Within r²SCAN, a Ga atom (bonded to 4 O; 3.01 Å from the defect) at interstitial H (charge -1; as H on metal; nearest metals Ga at 1.6 Å, Ga at 2.3 Å, Ga at 2.5 Å, Ga at 2.7 Å and Ga at 3.0 Å) in amorphous In-Ga-Zn-O (In:Ga:Zn = 2:3:1) (remark: such values missed their lab check; a learned potential made the glass; usually not the lowest form at this charge; the sign means little, as η is near 1) is found to have a ⁷¹Ga C_Q of 8.2 MHz and an asymmetry parameter η of the electric field gradient tensor of 0.98.

Within r²SCAN, a Ga atom (bonded to 4 O; 2.64 Å from the defect) at an O vacancy holding one H (charge -1; as H on metal; the missing O was bonded to 3 Ga; nearest metals Ga at 1.8 Å, Ga at 1.8 Å, Ga at 2.0 Å, Ga at 3.3 Å and Ga at 3.6 Å) in amorphous oxide of In and Ga in the atomic ratio 1:5 (remark: such values missed their lab check; a learned potential made the glass; metals trap two of the electrons, and in HSE06 such forms are almost never as stable as charge +1) is found to have a ⁷¹Ga C_Q of 11.6 MHz and an asymmetry parameter η of the electric field gradient tensor of 0.20.